First-principles data

## GaInS$_3$(10$\bar{1}$0) in P6$_1$, hexagonal
r²SCAN+rVV10 results
surface formation energy: 0.60 J/m^2

## InCd$_{11}$(101) in Amm2, orthorhombic
r2SCAN results
surface formation energy: 0.50 J/m^2

## NiSc$_2$Si(012) in P2$_1$/m, monoclinic, NSP calculation
r²SCAN+rVV10 results
surface formation energy: 1.56 J/m^2

## Sn3Te4 in Pm-3m, (211) surface
r²SCAN+rVV10 results
remark: perhaps lowered by a distortion
surface formation energy: 0.23 J/m^2

## CdNa$_2$S$_2$(0001) in P3m1, trigonal
r²SCAN+rVV10 results
surface formation energy: 0.46 J/m^2

## BiSb(01$\bar{1}$5) in R3m, rhombohedral
r²SCAN+D4 results
surface formation energy: 0.42 J/m^2

## ZnCu$_2$SiSe$_2$S$_2$(001) in C2, monoclinic
r²SCAN+rVV10 results
surface formation energy: 0.80 J/m^2

## CuNb$_2$Si$_2$(011) in Immm, orthorhombic
r²SCAN+rVV10 results
surface formation energy: 2.26 J/m^2

## Ni$_2$MgF$_6$(210) in P4$_2$/mnm, tetragonal
r²SCAN+U results
surface formation energy: 0.91 J/m^2

## Ga5As3Te3 in Pc, (100) surface
r²SCAN+rVV10 results
remark: may be polar
surface formation energy: 0.63 J/m^2

## CoZrSi(210) in Pnma, orthorhombic
r2SCAN results
surface formation energy: 2.17 J/m^2

## Pt$_2$MnSe$_6$(201) in C2/m, monoclinic
r2SCAN results
surface formation energy: 0.28 J/m^2

## Tl2SeBr4 in I4/mmm, (301) surface
r2SCAN results
surface formation energy: 0.11 J/m^2

## Sn$_2$Cd$_2$SbP$_3$(20$\bar{1}$) in C2, monoclinic
r2SCAN results
remark: may be polar
surface formation energy: 0.65 J/m^2

## Zr3Ru in I-42m, (001) surface
r2SCAN results
surface formation energy: 1.74 J/m^2

## Co$_8$Ge(411) in I4/mmm, tetragonal
r2SCAN results
surface formation energy: 2.15 J/m^2